B1WC run on cubic Zn₄Te₃Se (P-43m, cubic) (remark: doubtful: it includes the strain energy of another functional's geometry) finished: alloy formation enthalpy from the F-43m parent compounds ZnTe and ZnSe = 17.12 meV atom⁻¹
r²SCAN run on Zr2PdSb3 (P-4m2), +1.5% biaxial strain in the (001) plane finished: εzz (z normal to the (001) plane) = -1.286 %